DFT results

rev-vdW-DF2 run on dimethylaminosilane (DMAS) adsorbed on a bare Ta(110) slab, coverage 0.81 per nm², intact (remark: at best metastable, as a reacted form is lower in r2SCAN+rVV10) finished: shortest interfacial Si-Ta bond, adsorbate Si to substrate Ta = 2.64 Å
rev-vdW-DF2 run on SiH4 on bare θ-phase TaN(0001) terminating in Ta, coverage 1.12 per nm², intact (remark: the surface is metastable, as it has a lower form; at best metastable, as a reacted form is lower in r2SCAN+rVV10) finished: shortest interfacial Si-Ta bond, adsorbate Si to substrate Ta = 2.57 Å
rev-vdW-DF2 run on SiCl2SiCl3 adsorbed on Si-terminated TaSi2(10-12) finished: nearest-neighbour Si_ads–Ta_surf distance = 2.63 Å, shortest Si-Si bond length at the adsorbate/surface interface = 2.93 Å, longest intra-adsorbate Cl-Si bond length = 2.15 Å, Si-Si bond length of the adsorbed species = 2.37 Å